Computed values

formula; space group; case; functional; remark; electron effective mass m* [m₀]
TiZr₃O₈; I4̄2m; +2% biaxial strain in the (110) plane, other dimensions held; PBEsol; doubtful; 2.57
Cr₂AgK₃O₈; P3̄m1; -; r2SCAN; doubtful; 2.70
SiGeO₄; P1; at 2 GPa; PBEsol; -; 0.58
Zn₂PbMgTe₄; P4̄m2; -; PBE; -; 0.24